Relaxed structures from a DFT study of acetic acid adsorbed on α-cristobalite SiO2(101) with 4.9 OCH3 per nm²

They can include metastable forms and reference structures, such as a clean host or a free molecule. Learned potentials proposed many of the starting structures, and made any amorphous part.

A slab (C10H36O66Si32), relaxed in r2SCAN+rVV10 with the first 40 atoms held:
144
Lattice="12.8567 0 0 -2.0524 12.6918 0 0 0 31" pbc="T T F"
H 7.08 2.814 5
H 3.353 5.987 5
H -0.375 9.16 5
H 8.755 12.333 5
H 1.73 0.184 5.474
H 10.859 3.357 5.474
H 7.132 6.53 5.474
H 3.405 9.703 5.474
O 5.86 1.102 6.332
O 2.133 4.275 6.332
O 11.262 7.448 6.332
O 7.535 10.621 6.332
Si 6.589 2.542 6.355
Si 2.862 5.715 6.355
Si -0.866 8.888 6.355
Si 8.264 12.061 6.355
Si 2.254 0.294 6.843
O 9.267 0.518 6.773
Si 11.383 3.467 6.843
O 5.539 3.691 6.773
Si 7.656 6.64 6.843
O 1.812 6.864 6.773
Si 3.929 9.813 6.843
O 10.941 10.037 6.773
O 0 2.816 6.898
O 9.129 5.989 6.898
O 5.402 9.162 6.898
O 1.675 12.335 6.898
Si 5.232 0.017 7.345
O 2.383 1.84 7.29
Si 1.505 3.19 7.345
O 11.512 5.013 7.29
Si 10.634 6.363 7.345
O 7.785 8.186 7.29
Si 6.907 9.536 7.345
O 4.058 11.358 7.29
O 7.806 2.577 7.414
O 4.078 5.75 7.414
O 0.351 8.923 7.414
O 9.48 12.096 7.414
Si 9.106 1.718 7.845
Si 5.377 4.891 7.842
Si 1.651 8.065 7.846
Si 10.775 11.238 7.84
O 10.406 2.677 7.864
O 6.678 5.848 7.866
O 2.952 9.023 7.865
O -0.773 12.188 7.867
O 5.268 0.645 8.837
O 1.528 3.819 8.834
O 10.668 7.007 8.827
O 6.927 10.172 8.833
O 8.929 1.11 9.327
O 5.183 4.273 9.319
O 1.475 7.47 9.337
O 10.54 10.636 9.316
Si 4.737 0.371 10.336
O 0.269 2.084 10.327
Si 0.988 3.528 10.327
O 9.35 5.293 10.28
Si 10.106 6.718 10.31
O 5.612 8.478 10.31
Si 6.382 9.899 10.327
O 1.95 11.623 10.333
O 9.058 7.861 10.745
Si 9.562 1.28 10.807
O 3.695 1.524 10.771
Si 5.819 4.433 10.796
O -0.057 4.678 10.764
Si 2.075 7.613 10.832
O -0.186 10.095 10.776
Si -1.659 10.761 10.783
O 5.358 11.061 10.777
O 11.027 0.62 10.892
O 7.286 3.766 10.875
O 3.549 6.966 10.94
O 9.709 2.842 11.195
O 5.961 5.993 11.187
O -1.503 12.301 11.237
Si 12.538 0.971 11.348
Si 8.798 4.168 11.294
Si 5.079 7.339 11.32
O 2.189 9.166 11.276
Si 1.289 10.511 11.286
O 5.948 0.41 11.402
O 2.224 3.6 11.369
O 11.324 6.749 11.371
O 7.609 9.923 11.377
O 8.555 0.56 11.837
Si 3.514 2.748 11.818
O 4.841 3.678 11.834
Si -0.24 5.894 11.818
O 1.083 6.83 11.836
Si 8.906 9.079 11.802
O 10.268 9.944 11.816
Si 5.221 12.278 11.841
O -0.2 1.573 12.844
O 8.884 4.768 12.798
O 5.234 7.923 12.822
O 1.231 11.144 12.781
H 3.883 10.107 13.145
O 3.227 2.25 13.329
O -0.531 5.386 13.324
O 8.619 8.511 13.307
O 5.119 11.78 13.371
H 1.303 0.433 13.72
H 4.249 0.491 13.735
H 0.668 3.72 13.676
H 9.811 6.843 13.671
H -0.43 10.312 13.72
H 10.093 3.435 13.839
H 6.412 6.539 13.828
O 8.61 11.593 13.752
C 9.139 3.957 13.942
C 0.647 10.437 13.869
C 4.238 10.801 13.908
C 0.338 0.879 13.97
C 5.5 7.125 13.97
H 1.109 9.451 13.993
C 4.173 1.518 14.101
H 5.162 1.985 14.065
H 8.34 3.223 14.089
C 0.45 4.701 14.103
C 9.632 7.84 14.073
H 10.563 8.412 14.062
H 1.375 5.281 14.162
H 4.667 6.449 14.181
H 12.498 0.109 14.3
H 7.716 9.575 14.322
H 3.381 11.294 14.371
H 4.79 10.237 14.66
C 7.84 11.419 14.671
H 0.492 1.613 14.762
H 9.182 4.614 14.81
H 5.637 7.8 14.816
H 0.81 11.021 14.776
O 7.343 10.214 14.981
H 3.823 1.509 15.133
H 0.043 4.575 15.107
H 9.267 7.766 15.097
H 8.374 0.056 15.264
H 10.018 0.692 15.472
C 7.339 12.502 15.576
H 7.307 12.165 16.611

A slab (C10H36O66Si32), relaxed in r2SCAN+rVV10 with the first 40 atoms held:
144
Lattice="12.8567 0 0 -2.0524 12.6918 0 0 0 31" pbc="T T F"
H 7.08 2.814 5
H 3.353 5.987 5
H -0.375 9.16 5
H 8.755 12.333 5
H 1.73 0.184 5.474
H 10.859 3.357 5.474
H 7.132 6.53 5.474
H 3.405 9.703 5.474
O 5.86 1.102 6.332
O 2.133 4.275 6.332
O 11.262 7.448 6.332
O 7.535 10.621 6.332
Si 6.589 2.542 6.355
Si 2.862 5.715 6.355
Si -0.866 8.888 6.355
Si 8.264 12.061 6.355
Si 2.254 0.294 6.843
O 9.267 0.518 6.773
Si 11.383 3.467 6.843
O 5.539 3.691 6.773
Si 7.656 6.64 6.843
O 1.812 6.864 6.773
Si 3.929 9.813 6.843
O 10.941 10.037 6.773
O 0 2.816 6.898
O 9.129 5.989 6.898
O 5.402 9.162 6.898
O 1.675 12.335 6.898
Si 5.232 0.017 7.345
O 2.383 1.84 7.29
Si 1.505 3.19 7.345
O 11.512 5.013 7.29
Si 10.634 6.363 7.345
O 7.785 8.186 7.29
Si 6.907 9.536 7.345
O 4.058 11.358 7.29
O 7.806 2.577 7.414
O 4.078 5.75 7.414
O 0.351 8.923 7.414
O 9.48 12.096 7.414
Si 9.105 1.718 7.844
Si 5.377 4.89 7.842
Si 1.651 8.064 7.847
Si 10.776 11.239 7.84
O 10.406 2.676 7.864
O 6.678 5.848 7.866
O 2.952 9.022 7.865
O -0.773 12.188 7.867
O 5.273 0.645 8.836
O 1.531 3.817 8.835
O 10.667 7.007 8.827
O 6.928 10.169 8.835
O 8.916 1.111 9.324
O 5.182 4.271 9.319
O 1.474 7.467 9.336
O 10.545 10.642 9.319
Si 4.743 0.363 10.334
O 0.277 2.069 10.317
Si 0.992 3.516 10.327
O 9.354 5.281 10.27
Si 10.109 6.707 10.31
O 5.617 8.468 10.309
Si 6.386 9.89 10.329
O 1.962 11.611 10.322
Si 9.56 1.274 10.799
O 3.697 1.51 10.771
Si 5.818 4.425 10.795
O -0.056 4.662 10.767
Si 2.075 7.605 10.831
O 9.058 7.843 10.756
O -0.182 10.103 10.781
Si -1.658 10.761 10.788
O 5.362 11.051 10.783
O 11.024 0.611 10.86
O 7.286 3.759 10.872
O 3.551 6.96 10.936
O 9.709 2.834 11.196
O 5.961 5.984 11.192
Si 12.526 0.969 11.341
Si 8.799 4.161 11.286
Si 5.08 7.332 11.32
O 2.188 9.157 11.278
Si 1.299 10.508 11.285
O -1.516 12.296 11.264
O 5.953 0.401 11.402
O 2.224 3.584 11.373
O 11.327 6.734 11.37
O 7.615 9.912 11.377
O 8.559 0.555 11.834
Si 3.517 2.733 11.819
O 4.842 3.665 11.833
Si -0.237 5.88 11.819
O 1.086 6.817 11.833
Si 8.911 9.068 11.805
O 10.275 9.928 11.814
Si 5.226 12.271 11.843
O -0.243 1.61 12.82
O 8.885 4.772 12.787
O 5.233 7.917 12.822
O 1.255 11.15 12.775
H 3.884 10.114 13.154
O 3.237 2.232 13.331
O -0.528 5.376 13.327
O 8.632 8.516 13.318
O 5.131 11.78 13.376
H 4.27 0.479 13.735
H 0.7 3.733 13.684
H 9.803 6.831 13.663
H -0.375 10.236 13.694
O 8.606 11.651 13.684
H 10.04 3.404 13.845
H 6.433 6.54 13.812
C 9.106 3.964 13.939
C 0.682 10.457 13.875
C 4.258 10.797 13.918
H -1.804 12.574 13.881
C 0.132 0.957 14.028
H 5.184 1.977 14.038
C 5.525 7.128 13.969
C 4.198 1.507 14.094
H 8.278 3.265 14.092
C 0.455 4.705 14.114
C 9.642 7.829 14.071
H 10.581 8.387 14.053
H 1.213 9.52 14.07
H 1.366 5.304 14.192
H 4.695 6.455 14.204
H 7.782 9.619 14.328
H 1.074 1.386 14.373
H 3.414 11.288 14.406
C 7.813 11.485 14.583
H 4.824 10.221 14.65
H 12.206 1.119 14.77
H 9.174 4.628 14.801
H 5.681 7.809 14.806
H 0.758 11.1 14.753
H 9.283 0.81 14.854
O 7.369 10.273 14.947
H 3.865 1.507 15.133
H 0.036 4.561 15.111
H 9.287 7.755 15.098
C 7.269 12.587 15.441
H 6.283 12.341 15.827
H 9.998 0.045 16.285

A slab (C10H36O66Si32), relaxed in r2SCAN+rVV10 with the first 40 atoms held:
144
Lattice="12.8567 0 0 -2.0524 12.6918 0 0 0 31" pbc="T T F"
H 7.08 2.814 5
H 3.353 5.987 5
H -0.375 9.16 5
H 8.755 12.333 5
H 1.73 0.184 5.474
H 10.859 3.357 5.474
H 7.132 6.53 5.474
H 3.405 9.703 5.474
O 5.86 1.102 6.332
O 2.133 4.275 6.332
O 11.262 7.448 6.332
O 7.535 10.621 6.332
Si 6.589 2.542 6.355
Si 2.862 5.715 6.355
Si -0.866 8.888 6.355
Si 8.264 12.061 6.355
Si 2.254 0.294 6.843
O 9.267 0.518 6.773
Si 11.383 3.467 6.843
O 5.539 3.691 6.773
Si 7.656 6.64 6.843
O 1.812 6.864 6.773
Si 3.929 9.813 6.843
O 10.941 10.037 6.773
O 0 2.816 6.898
O 9.129 5.989 6.898
O 5.402 9.162 6.898
O 1.675 12.335 6.898
Si 5.232 0.017 7.345
O 2.383 1.84 7.29
Si 1.505 3.19 7.345
O 11.512 5.013 7.29
Si 10.634 6.363 7.345
O 7.785 8.186 7.29
Si 6.907 9.536 7.345
O 4.058 11.358 7.29
O 7.806 2.577 7.414
O 4.078 5.75 7.414
O 0.351 8.923 7.414
O 9.48 12.096 7.414
Si 9.106 1.718 7.845
Si 5.377 4.89 7.842
Si 1.651 8.065 7.847
Si 10.775 11.238 7.84
O 10.406 2.677 7.864
O 6.678 5.848 7.866
O 2.952 9.022 7.865
O -0.773 12.187 7.867
O 5.268 0.642 8.838
O 1.528 3.82 8.833
O 10.67 7.007 8.827
O 6.929 10.17 8.834
O 8.924 1.111 9.327
O 5.182 4.273 9.319
O 1.473 7.469 9.337
O 10.538 10.637 9.316
Si 4.736 0.367 10.337
O 0.268 2.08 10.32
Si 0.987 3.525 10.326
O 9.35 5.289 10.274
Si 10.107 6.714 10.308
O 5.609 8.474 10.306
Si 6.381 9.894 10.327
O 1.949 11.618 10.331
O 9.058 7.857 10.743
Si 9.558 1.28 10.807
O 3.693 1.518 10.772
Si 5.815 4.431 10.797
O -0.06 4.672 10.764
Si 2.071 7.609 10.833
O -0.191 10.094 10.776
Si -1.663 10.76 10.784
O 5.359 11.059 10.775
O 11.023 0.618 10.885
O 7.283 3.766 10.877
O 3.546 6.964 10.94
O 9.705 2.841 11.199
O 5.956 5.991 11.191
O -1.509 12.3 11.241
Si 12.533 0.971 11.343
Si 8.796 4.169 11.291
Si 5.076 7.339 11.32
O 2.182 9.162 11.28
Si 1.285 10.509 11.286
O 5.946 0.403 11.405
O 2.221 3.595 11.368
O 11.322 6.744 11.371
O 7.605 9.913 11.38
O 8.553 0.559 11.837
Si 3.511 2.743 11.818
O 4.838 3.673 11.834
Si -0.243 5.888 11.818
O 1.081 6.823 11.836
Si 8.905 9.072 11.802
O 10.263 9.944 11.817
Si 5.221 12.273 11.842
O -0.21 1.581 12.836
O 8.884 4.78 12.791
O 5.23 7.928 12.82
O 1.226 11.143 12.78
H 3.852 10.126 13.137
O 3.222 2.245 13.329
O -0.536 5.38 13.325
O 8.628 8.498 13.307
O 5.125 11.771 13.371
H 4.229 0.48 13.739
H 0.666 3.715 13.675
H 9.835 6.839 13.659
H -0.432 10.312 13.723
H 1.261 0.439 13.761
H 9.98 3.354 13.836
H 6.39 6.538 13.84
O 8.532 11.579 13.76
C 9.09 3.978 13.949
C 0.646 10.436 13.869
C 4.224 10.807 13.904
C 0.282 0.875 13.976
C 5.481 7.132 13.972
H 1.107 9.45 13.991
C 4.164 1.508 14.1
H 5.157 1.966 14.057
H 8.221 3.34 14.141
C 0.441 4.692 14.105
C 9.647 7.831 14.068
H 10.572 8.413 14.062
H 1.364 5.276 14.176
H 4.641 6.463 14.179
H 12.434 0.096 14.268
H 7.709 9.528 14.319
H 3.38 11.316 14.373
H 4.767 10.226 14.649
C 7.724 11.381 14.641
H 0.395 1.6 14.783
H 9.232 4.649 14.797
H 5.616 7.808 14.817
H 0.811 11.02 14.775
H 9.094 0.668 14.936
O 7.277 10.157 14.951
H 3.818 1.509 15.135
H 0.027 4.559 15.105
H 9.282 7.745 15.091
C 7.168 12.454 15.525
H 6.225 12.156 15.975
H 7.891 12.655 16.32

A slab (C10H36O66Si32), relaxed in r2SCAN+rVV10 with the first 40 atoms held:
144
Lattice="12.8567 0 0 -2.0524 12.6918 0 0 0 31" pbc="T T F"
H 7.08 2.814 5
H 3.353 5.987 5
H -0.375 9.16 5
H 8.755 12.333 5
H 1.73 0.184 5.474
H 10.859 3.357 5.474
H 7.132 6.53 5.474
H 3.405 9.703 5.474
O 5.86 1.102 6.332
O 2.133 4.275 6.332
O 11.262 7.448 6.332
O 7.535 10.621 6.332
Si 6.589 2.542 6.355
Si 2.862 5.715 6.355
Si -0.866 8.888 6.355
Si 8.264 12.061 6.355
Si 2.254 0.294 6.843
O 9.267 0.518 6.773
Si 11.383 3.467 6.843
O 5.539 3.691 6.773
Si 7.656 6.64 6.843
O 1.812 6.864 6.773
Si 3.929 9.813 6.843
O 10.941 10.037 6.773
O 0 2.816 6.898
O 9.129 5.989 6.898
O 5.402 9.162 6.898
O 1.675 12.335 6.898
Si 5.232 0.017 7.345
O 2.383 1.84 7.29
Si 1.505 3.19 7.345
O 11.512 5.013 7.29
Si 10.634 6.363 7.345
O 7.785 8.186 7.29
Si 6.907 9.536 7.345
O 4.058 11.358 7.29
O 7.806 2.577 7.414
O 4.078 5.75 7.414
O 0.351 8.923 7.414
O 9.48 12.096 7.414
Si 9.102 1.718 7.841
Si 5.377 4.891 7.843
Si 1.65 8.064 7.844
Si 10.78 11.237 7.848
O 10.407 2.672 7.867
O 6.679 5.848 7.865
O 2.952 9.02 7.865
O -0.775 12.194 7.864
O 5.265 0.651 8.832
O 1.537 3.829 8.829
O 10.663 6.996 8.832
O 6.934 10.175 8.83
O 8.888 1.108 9.319
O 5.184 4.285 9.324
O 1.456 7.456 9.325
O 10.596 10.646 9.338
Si 4.704 0.4 10.323
O 0.248 2.128 10.318
Si 0.983 3.567 10.321
O 9.34 5.317 10.328
Si 10.107 6.739 10.324
O 5.607 8.492 10.314
Si 6.376 9.913 10.32
O 1.887 11.668 10.325
O 3.683 1.577 10.735
O -0.054 4.729 10.736
O 9.079 7.91 10.737
O 5.349 11.082 10.745
Si 9.523 1.277 10.793
Si 5.808 4.454 10.805
Si 2.072 7.622 10.809
Si -1.658 10.812 10.831
O 10.987 0.603 10.856
O 7.272 3.784 10.893
O 3.541 6.959 10.901
O -0.186 10.155 10.932
O 9.679 2.833 11.19
O 5.956 6.016 11.196
O 2.216 9.183 11.202
Si 12.486 1.022 11.312
Si 8.786 4.174 11.321
Si 5.057 7.352 11.313
Si 1.337 10.533 11.33
O -1.532 12.366 11.252
O 5.922 0.442 11.388
O 2.199 3.621 11.384
O 11.325 6.779 11.384
O 7.593 9.952 11.381
O 8.543 0.531 11.841
Si 3.498 2.771 11.816
O 4.818 3.712 11.841
Si -0.235 5.924 11.818
O 1.085 6.867 11.839
Si 8.891 9.101 11.818
O 10.209 10.042 11.849
Si 5.169 12.283 11.815
O 12.499 1.67 12.794
O 8.874 4.73 12.839
O 5.157 7.935 12.822
O 1.473 11.115 12.835
O 3.231 2.236 13.316
O -0.514 5.388 13.315
O 8.602 8.561 13.313
O 4.903 11.752 13.323
H 6.044 10.031 13.613
H 0.625 3.697 13.738
H 9.726 6.858 13.727
H 4.385 0.567 13.768
H 10.875 0.844 13.805
H 6.395 6.608 13.835
C 11.95 1.009 13.929
H 8.633 2.932 13.887
C 9.174 3.879 13.948
H 2.674 9.764 13.859
H 5.191 2.136 14.009
H 10.245 3.672 13.985
C 5.445 7.132 13.963
C 1.731 10.303 13.974
H 12.448 0.05 14.1
C 4.241 1.6 14.092
C 0.467 4.713 14.104
H 1.419 5.252 14.089
H 4.648 6.403 14.14
C 9.579 7.874 14.097
H 10.535 8.404 14.082
H 0.921 9.585 14.138
C 5.883 11.013 14.057
H 6.836 11.553 14.087
H 12.096 1.65 14.797
H 5.518 7.797 14.824
H 1.8 10.962 14.84
H 8.878 4.398 14.859
H 6.903 0.643 15.126
H 3.917 1.611 15.134
H 0.094 4.676 15.128
H 9.21 7.836 15.122
H 5.511 10.893 15.075
H 7.068 2.258 15.831
C 7.139 1.194 16.042
O 9.531 1.465 16.122
C 8.538 0.859 16.443
H 6.424 0.899 16.807
O 6.54 12.438 17.214
H 7.479 12.278 17.388

A slab (C10H36O66Si32), relaxed in r2SCAN+rVV10 with the first 40 atoms held:
144
Lattice="12.8567 0 0 -2.0524 12.6918 0 0 0 31" pbc="T T F"
H 7.08 2.814 5
H 3.353 5.987 5
H -0.375 9.16 5
H 8.755 12.333 5
H 1.73 0.184 5.474
H 10.859 3.357 5.474
H 7.132 6.53 5.474
H 3.405 9.703 5.474
O 5.86 1.102 6.332
O 2.133 4.275 6.332
O 11.262 7.448 6.332
O 7.535 10.621 6.332
Si 6.589 2.542 6.355
Si 2.862 5.715 6.355
Si -0.866 8.888 6.355
Si 8.264 12.061 6.355
Si 2.254 0.294 6.843
O 9.267 0.518 6.773
Si 11.383 3.467 6.843
O 5.539 3.691 6.773
Si 7.656 6.64 6.843
O 1.812 6.864 6.773
Si 3.929 9.813 6.843
O 10.941 10.037 6.773
O 0 2.816 6.898
O 9.129 5.989 6.898
O 5.402 9.162 6.898
O 1.675 12.335 6.898
Si 5.232 0.017 7.345
O 2.383 1.84 7.29
Si 1.505 3.19 7.345
O 11.512 5.013 7.29
Si 10.634 6.363 7.345
O 7.785 8.186 7.29
Si 6.907 9.536 7.345
O 4.058 11.358 7.29
O 7.806 2.577 7.414
O 4.078 5.75 7.414
O 0.351 8.923 7.414
O 9.48 12.096 7.414
Si 9.104 1.718 7.841
Si 5.378 4.891 7.844
Si 1.652 8.065 7.847
Si 10.776 11.237 7.843
O 10.407 2.674 7.866
O 6.68 5.846 7.864
O 2.952 9.023 7.865
O -0.774 12.189 7.867
O 5.26 0.642 8.835
O 1.531 3.818 8.835
O 10.662 7.003 8.832
O 6.94 10.191 8.823
O 8.9 1.104 9.316
O 5.188 4.278 9.323
O 1.477 7.469 9.338
O 10.552 10.64 9.326
O 5.62 8.448 10.215
Si 4.696 0.374 10.323
O 0.215 2.112 10.308
Si 0.97 3.542 10.323
O 9.34 5.285 10.273
Si 10.098 6.711 10.315
Si 6.353 9.888 10.296
O 1.885 11.638 10.316
O 3.669 1.544 10.736
O -0.063 4.707 10.742
O 5.32 11.046 10.735
Si 9.518 1.259 10.799
Si 5.79 4.451 10.813
Si 2.056 7.636 10.839
O 9.056 7.863 10.754
Si -1.694 10.782 10.813
O 10.987 0.597 10.884
O 7.261 3.793 10.93
O -0.229 10.11 10.88
O 3.531 6.999 10.983
O 9.662 2.816 11.203
O 5.925 6.013 11.193
O -1.539 12.331 11.25
Si 12.494 0.997 11.32
Si 8.79 4.17 11.302
Si 5.07 7.377 11.3
O 2.164 9.191 11.264
Si 1.272 10.536 11.317
O 5.905 0.395 11.393
O 2.182 3.58 11.39
O 11.302 6.742 11.389
O 7.562 9.917 11.373
O 8.53 0.5 11.822
Si 3.488 2.738 11.819
O 4.804 3.681 11.831
Si -0.248 5.901 11.824
O 1.059 6.858 11.84
Si 8.858 9.072 11.809
O 10.177 10.013 11.841
Si 5.162 12.244 11.817
O 5.33 8.132 12.709
O 12.564 1.611 12.817
O 8.948 4.79 12.79
O 1.292 11.179 12.805
O 3.222 2.192 13.316
O -0.511 5.367 13.324
O 8.564 8.545 13.322
O 4.932 11.72 13.327
H 6.877 5.998 13.6
H 9.792 6.9 13.691
H 4.354 0.51 13.784
H 0.685 3.724 13.771
H 6.763 10.831 13.799
H 10.076 3.436 13.886
H 2.894 7.87 13.924
C 0.676 10.533 13.912
H -0.413 10.632 13.858
H 1.058 0.584 14.004
C -0.004 0.841 13.979
H 5.182 2.066 14.024
C 9.14 3.996 13.956
H 0.935 9.47 13.951
H 10.202 12.617 14.011
C 4.223 1.546 14.103
H 8.308 3.3 14.1
H 5.88 4.625 14.116
C 0.505 4.744 14.114
H 1.442 5.306 14.068
C 5.022 7.777 14.051
C 9.566 7.882 14.107
H 10.48 8.48 14.146
O 4.893 6.381 14.162
H 3.693 9.44 14.192
C 6.007 11.487 14.237
C 6.119 5.669 14.314
H 6.837 8.365 14.269
C 3.698 8.382 14.452
H 6.473 12.433 14.522
H 12.612 1.451 14.85
H 9.19 4.67 14.812
O 6.048 8.282 14.834
H 1.032 11.014 14.823
H 3.892 1.572 15.141
H 0.152 4.724 15.145
H 9.167 7.77 15.115
H 5.598 10.996 15.117
H 6.504 5.778 15.331
H 3.557 8.256 15.525

A slab (C8H32O64Si32), relaxed in r2SCAN+rVV10 with the first 40 atoms held:
136
Lattice="12.8567 0 0 -2.0524 12.6918 0 0 0 27" pbc="T T F"
H 7.08 2.814 5
H 3.353 5.987 5
H -0.375 9.16 5
H 8.755 12.333 5
H 1.73 0.184 5.474
H 10.859 3.357 5.474
H 7.132 6.53 5.474
H 3.405 9.703 5.474
O 5.86 1.102 6.332
O 2.133 4.275 6.332
O 11.262 7.448 6.332
O 7.535 10.621 6.332
Si 6.589 2.542 6.355
Si 2.862 5.715 6.355
Si -0.866 8.888 6.355
Si 8.264 12.061 6.355
Si 2.254 0.294 6.843
O 9.267 0.518 6.773
Si 11.383 3.467 6.843
O 5.539 3.691 6.773
Si 7.656 6.64 6.843
O 1.812 6.864 6.773
Si 3.929 9.813 6.843
O 10.941 10.037 6.773
O 0 2.816 6.898
O 9.129 5.989 6.898
O 5.402 9.162 6.898
O 1.675 12.335 6.898
Si 5.232 0.017 7.345
O 2.383 1.84 7.29
Si 1.505 3.19 7.345
O 11.512 5.013 7.29
Si 10.634 6.363 7.345
O 7.785 8.186 7.29
Si 6.907 9.536 7.345
O 4.058 11.358 7.29
O 7.806 2.577 7.414
O 4.078 5.75 7.414
O 0.351 8.923 7.414
O 9.48 12.096 7.414
Si 9.105 1.719 7.841
Si 5.376 4.89 7.843
Si 1.651 8.064 7.846
Si 10.776 11.237 7.841
O 10.407 2.676 7.864
O 6.678 5.847 7.865
O 2.952 9.022 7.865
O -0.774 12.189 7.867
O 5.27 0.642 8.837
O 1.539 3.831 8.828
O 10.674 7.004 8.828
O 6.923 10.167 8.837
O 8.92 1.111 9.321
O 5.181 4.267 9.317
O 1.469 7.471 9.336
O 10.55 10.634 9.319
Si 4.736 0.38 10.337
O 0.243 2.125 10.307
Si 0.99 3.557 10.319
O 9.329 5.327 10.297
Si 10.109 6.741 10.315
O 5.617 8.491 10.348
Si 6.386 9.912 10.339
O 1.935 11.638 10.342
O -0.048 4.714 10.745
O 9.089 7.915 10.731
Si 9.552 1.297 10.796
O 3.696 1.539 10.757
Si 5.814 4.432 10.795
Si 2.076 7.621 10.827
O -0.196 10.11 10.818
Si -1.663 10.787 10.79
O 5.363 11.081 10.78
O 11.014 0.618 10.884
O 7.282 3.765 10.877
O 3.55 6.973 10.924
O 9.713 2.86 11.171
O 5.963 5.994 11.172
O -1.498 12.339 11.204
Si 12.529 0.998 11.309
Si 8.792 4.181 11.295
Si 5.076 7.334 11.333
O 2.192 9.177 11.262
Si 1.292 10.52 11.3
O 5.947 0.42 11.404
O 2.213 3.601 11.373
O 11.323 6.763 11.381
O 7.616 9.956 11.385
O 8.557 0.581 11.838
Si 3.508 2.75 11.818
O 4.831 3.687 11.837
Si -0.236 5.912 11.819
O 1.085 6.851 11.842
Si 8.906 9.099 11.823
O 10.235 10.033 11.847
Si 5.223 12.293 11.849
O -0.23 1.589 12.814
O 8.876 4.764 12.804
O 1.266 11.136 12.802
O 5.199 7.864 12.856
H 3.905 10.124 13.136
O 3.219 2.23 13.322
O -0.518 5.38 13.318
O 8.635 8.546 13.314
O 5.133 11.803 13.379
H 4.276 0.495 13.749
H 0.648 3.702 13.719
H 6.563 6.564 13.737
H 9.782 6.857 13.713
H -0.301 10.148 13.752
H 1.013 0.318 13.885
H 10.11 3.474 13.867
C 9.128 3.947 13.944
C 0.756 10.39 13.9
C 4.314 10.774 13.912
C 0.027 0.784 13.96
C 5.617 7.064 13.956
H 1.317 9.46 14.04
H 12.121 0.009 14.078
C 4.183 1.526 14.1
H 5.163 2.01 14.05
H 8.362 3.174 14.053
C 0.47 4.709 14.1
H 1.413 5.264 14.099
C 9.614 7.865 14.094
H 10.564 8.408 14.095
H 4.859 6.314 14.203
H 3.491 11.219 14.476
H 4.924 10.164 14.579
H 0.008 1.436 14.833
H 9.111 4.593 14.822
H 5.758 7.726 14.81
H 0.854 11.002 14.797
H 3.839 1.528 15.134
H 0.095 4.649 15.122
H 9.239 7.81 15.117
